DFT results

Formula; Space group; Method; ⟨q_Bader⟩(Hf) [e]; ⟨q_Bader⟩(Zr) [e]; ⟨q_Bader⟩(Fe) [e]; ⟨q_Bader⟩(Cu) [e]; ⟨q_Bader⟩(Al) [e]
Hf2ZrFeCu2Al3; Amm2; r²SCAN; 1.43; 1.44; -2.98; -2.21; 1.03